DFT results

DFT (PBEsol) run on half-Heusler PdMnSb finished: total magnetic moment per atom = 1.35 μ_B/atom; vs experimental value: saturation moment per atom = 1.32 μB (C1b)